{"compound": "(001)-oriented Bi2Sn2Ni3 surface", "space_group": "C2/m", "system": "10.5 Å film", "method": "GGA-PBEsol", "electron work function [eV]": 4.24}
{"compound": "(11-20)-oriented hcp Ru surface", "system": "5.4 Å film", "method": "GGA-PBE", "electron work function [eV]": 4.54, "measured": "Ru (hexagonal close packed, P63/mmc): work function = 4.71 eV"}